HCO(ads) → CO(ads) + H(ads) on tetragonal MoSi2(110) (Mo/Si termination)
functional: RPBE//rev-vdW-DF2
remark: not checked against measurements
reaction energy at infinite separation of the adsorbed species: -0.45 eV